Simulation summary

At the LDA level, Ge4SSe3 [P4/mmm] shows a V/N of 20.3 Å3/atom.
At the optB88-vdW level, NaLaRu2O6 [P4/mmm, No. 123] shows a total magnetic moment per atom of 0.07 μB per atom.
At the PBEsol level, Au2CuInSn4 [Pmn21] (at 1.5 GPa) shows a density of states N(E) averaged over approximately E_F ± 0.4 eV of 0.387 states/eV per atom.
At the r2SCAN level, Pb2ZrTiO6 [Pmm2, No. 25] (+1% biaxial strain in the (001) plane) shows a frequency of the lowest Γ-point optical mode (negative values denote imaginary frequencies) of -59.57 cm⁻¹.
According to PBE+D3(BJ), TiZrS4 [P3m1, No. 156] (+1.5% uniaxial strain along [11-20], other dimensions held) has a frequency of the lowest Γ-point optical mode (negative values denote imaginary frequencies) of -36.81 cm⁻¹.
At the MACE-MPA-0 (machine-learned potential) level, Ga3PAs2 [Cm, No. 8] shows a frequency of the lowest Γ-point optical mode (negative values denote imaginary frequencies) of 69.66 cm⁻¹.
According to PBEsol, InBAl2As4 [Pm, No. 6] has a harmonic average of the effective mass of holes over crystal directions of 0.169 m_e.
At the MACE-MPA-0 (machine-learned potential) level, Ta2CrC3 [Immm, No. 71] (-2% biaxial strain in the (001) plane) shows a total energy per atom referenced to zero strain of 14.34 meV per atom and an average of the two in-plane principal stresses (tension taken as positive) of -11.43 GPa.
At the PBE level, Ga2PCl [P3m1, No. 156] (remark: doubtful: it includes the strain energy of another functional's geometry) shows an E_f of -0.28 eV atom⁻¹.
According to PBE, ScGa2AlN4 [Pm, No. 6] has a ⟨d⟩ from the Sc site to its 4 NNs of 2.084 Å.
According to PBE, SrMgH4 [Cmc21] (remark: without LO-TO splitting) has a highest Γ-point phonon frequency of 1369 cm⁻¹.
At the PBE level, CuAgN2O4 [Cm, No. 8] shows a mass density of 3.350 g/cm^3, a mean NN distance of 1.446 Å, a lattice constant c of 7.671 Å, an angle β between the conventional lattice vectors a and c of 104.7 deg and a ⟨d⟩ from the Cu site to its 6 NNs of 2.421 Å.
At the PBEsol level, VMoS5 [I4mm] shows a density of states N(E) averaged over approximately E_F ± 0.2 eV of 0.661 states/eV per atom.
According to PBE+rVV10L, TaCrN2 [P-6, No. 174] has a density of states N(E) averaged over approximately E_F ± 0.4 eV of 0.497 states/eV per atom, a spin polarization near E_F of 62.34 % and a largest single-site spin moment (m_max) of 1.583 μ_B.
At the PBE level, Ag2Co2AlGaO6 [Pmm2, No. 25] (+1.2% biaxial strain in the (001) plane) (remark: not the ground state) shows a cell length a of 3.394 Å, a unit cell dimension b of 3.891 Å, a lattice constant c of 10.75 Å, a mass density of 6.154 g/cm^3, a mean NN distance of 2.009 Å and a shortest bond length from Ga to its first coordination sphere of 1.891 Å.
At the PET-OMat-S (machine-learned potential) level, MgZnSe2 [Cm, No. 8] (+2.4% uniaxial strain along [001]) shows a V/N of 25.5 Å3/atom.
According to PBE, AlB5N6 [P3m1, No. 156] has a cell length a of 2.654 Å, a lattice constant c of 13.21 Å, a mass density of 3.403 g/cm^3 and a mean NN distance of 1.582 Å.
According to PBEsol, InGaN2 [Pna2_1, No. 33] (remark: doubtful: it includes the strain energy of another functional's geometry) has an E_f of -0.46 eV atom⁻¹.
According to LAK, LiLaMo2O8 [I-4, No. 82] has an electron band mass of 3.85 m_e.
At the SevenNet-l3i5 (machine-learned potential) level, BaSrZr2O6 [Amm2, No. 38] (+1% uniaxial strain along [001]) shows a V/N of 15.2 Å3/atom.
At the PET-MAD-S 1.6 (machine-learned potential) level, ZrVW [Imma, No. 74] (-1% biaxial strain in the (001) plane) shows a V/N of 17.4 Å3/atom.
According to MACE-MPA-0 (machine-learned potential), In2AlBi3 [P3m1] has an arithmetic mean of the Voigt and Reuss shear moduli of 11.18 GPa, a Hill-averaged Young's modulus of 30.18 GPa, an elastic modulus C11 of 51.27 GPa, an elastic modulus C12 of 26.39 GPa, an elastic modulus C13 of 23.61 GPa and an elastic modulus C33 of 51.77 GPa.
At the MACE-MPA-0 (machine-learned potential) level, CoPt2Si6 [P-3m1, No. 164] shows a frequency of the lowest Γ-point optical mode (negative values denote imaginary frequencies) of 20.48 cm⁻¹.
At the optB88-vdW level, Ba2HfO4 [I4/mmm, No. 139] shows a frequency of the lowest Γ-point optical mode (negative values denote imaginary frequencies) of 90.21 cm⁻¹.